Simulation summary

Formula; Space group; System; Theory; Remark; Enthalpy of formation [eV/atom]; observed
Ca2Mg4PBi3; P3m1; -; LDA; doubtful: it includes the strain energy of another functional's geometry; -0.7; -
Fe2Pt3Ni3; P4mm; -; PBE; doubtful: it includes the strain energy of another functional's geometry; -0.1; -
Sr2HfTaO6; P4/mcc, No. 124; -; PBEsol; doubtful: it includes the strain energy of another functional's geometry; -3.3; -
YScIn2N4; R-3m, No. 166; -; SCAN; doubtful: it includes the strain energy of another functional's geometry; -1.0; -
GeSe2; P-3m1, No. 164; -; r²SCAN; doubtful: it includes the strain energy of another functional's geometry; -0.1; GeSe2 (phase not stated): formation enthalpy = -90 kJ/mol (298 K)
In4GaAlN6; Cm; -; optB88-vdW; doubtful: it includes the strain energy of another functional's geometry; -0.4; -
NiAs-type CrTe; -; spins ferromagnetic; PBEsol; -; 0.1; -
MgCoGe2N4; Cm; -; MACE-MPA-0 (machine-learned potential); -; 0.1; -